DFT results

With r²SCAN, we obtain for PrRuGe in P4/nmm a plasma energy of 3.3 eV, a root mean square Fermi speed of 0.35 ×10⁶ m/s, a states of both spins at Fermi level of 0.73 per eV per atom, an electron phonon coupling lambda of 0.50, a transport electron phonon coupling of 0.56 and a phonon energy below which half of the transport coupling lies of 12 meV.

Calculations on HfV2F8 in C2/m with r2SCAN+U yield a mean phonon frequency (Hf) of 162 cm-1, a mean phonon frequency (V) of 251 cm-1 and a mean phonon frequency (F) of 302 cm-1.

With r2SCAN+SOC, we obtain for conduction electrons in CuPt-type InGaP2 a highest power factor over relaxation time (with a coefficient of at least 100 microvolt per K, 300 K) of 1.4 ×10¹⁰ W/(m K² s) and a highest power factor over relaxation time (with a coefficient of at least 100 microvolt per K, 600 K) of 5.2 ×10¹⁰ W/(m K² s).

With r²SCAN, we obtain for Ni21In2P6 in Fm-3m a formation energy of -0.41 eV per atom.

With r2SCAN+SOC, we obtain for conduction electrons in NaCl-type HoAs (remark: The undoped crystal's own electrons and holes change the coefficient by 10 μV/K or more up to 10²⁰ per cm³ at 300 K, up to 10²¹ at 600 K and up to 10²¹ at 900 K, and the second set's often at heavier doping and lower temperature too. Those values hang on the overlap, and on giving electrons and holes the same relaxation time. r2SCAN can close a real gap. In the DFT code and without spin-orbit coupling, HSE06 gives these bands no gap) a Seebeck coefficient at 900 K (doping 1e+18 per cm³) of -19 μV/K, a Seebeck coefficient at 900 K (doping 1e+19 per cm³) of -19 μV/K, a Seebeck coefficient at 900 K (doping 1e+20 per cm³) of -22 μV/K and a Seebeck coefficient at 900 K (doping 1e+21 per cm³) of -35 μV/K.

Calculations on Ca3Ga5 in Cmcm with r2SCAN+SOC (remark: The undoped crystal's own electrons and holes change the coefficient by 10 μV/K or more up to 10²¹ per cm³ at 300 K, up to 10²¹ at 600 K and up to 10²¹ at 900 K, and the second set's often at heavier doping and lower temperature too. Those values hang on the overlap, and on giving electrons and holes the same relaxation time. r2SCAN can close a real gap. HSE06 gives these bands no gap) yield a undoped conductivity over relaxation time (a, 300 K) of 310 ×10¹⁸ per Ω m s, a undoped conductivity over relaxation time (a, 600 K) of 300 ×10¹⁸ per Ω m s, a undoped conductivity over relaxation time (a, 900 K) of 300 ×10¹⁸ per Ω m s, a undoped conductivity over relaxation time (b, 300 K) of 85 ×10¹⁸ per Ω m s, a undoped conductivity over relaxation time (b, 600 K) of 86 ×10¹⁸ per Ω m s and a undoped conductivity over relaxation time (b, 900 K) of 87 ×10¹⁸ per Ω m s.

Calculations on Sr2CaPtO6 in P2_1/c with r²SCAN yield a rms displacement along one axis at 298 K (Sr) of 0.095 Å, a rms displacement along one axis at 298 K (Ca) of 0.073 Å, a rms displacement along one axis at 298 K (Pt) of 0.058 Å and a rms displacement along one axis at 298 K (O) of 0.097 Å.

With r²SCAN, we obtain for NaBaBO3 in C2/m a computed least direct gap of 4.47 eV.